We ran LDA on a sheet of TiS2 (#194) (layer number N = 1) and found that its electron affinity is 6.30 eV.
We ran HSE06 on a sheet of ZrSnS4 (#10) (2 layers thick) and found that its electron affinity is 6.12 eV.
We ran PBEsol on ordered Si0.5Ge0.25Sn0.25(11-20) (#156) (6.1 Å film with H-terminated surfaces) and found that its electron affinity is 3.30 eV.
We ran HSEsol on CsCl-type KI(110) (film thickness 9.2 Å) and found that its electron affinity is 1.82 eV. As measured, KI (Fm-3m) has an electron affinity of 1.2 eV.
We ran r2SCAN+rVV10 on PbTe(110) (#225) (film thickness 4.5 Å) and found that its electron affinity is 3.51 eV. Measurements on PbTe (cubic, Fm-3m) find an electron affinity of 4.6 eV (298 K).
When a sheet of 2H-SnS2 (P-3m1) (2 layers) is calculated with r²SCAN, the electron affinity is 5.21 eV. Measurements on SnS2 (P-3m1) find an electron affinity of 4.24 eV.
We ran PBE on a sheet of Hf4Zr2Se11S and found that its electron affinity is 5.04 eV.
When a sheet of BiAs2SbSe3Te3 is calculated with HSE06 (remark: doubtful), the electron affinity is 4.53 eV.
We ran HSEsol on the Sn_{Sb} defect (site 3 of 4) in a sheet of Sb4S3SeTe2 (1/16 substitution) (remark: doubtful) and found that its electron affinity is 4.97 eV.
We ran PBEsol+D3(BJ) on the (110) surface plane of orthorhombic tridymite (SiO2) (#20) (film thickness 13.1 Å) and found that its electron affinity is 4.76 eV. In the lab, SiO2 (phase not stated) shows an electron affinity of 0.9 eV.
We ran r²SCAN on ordered Hf0.5Ti0.5O2(001) (#12) (film thickness 19.4 Å) and found that its electron affinity is 3.42 eV.
When a sheet of SnGeS2Se2 (#6) (layer number N = 1) is calculated with PBEsol (remark: doubtful), the electron affinity is 5.77 eV.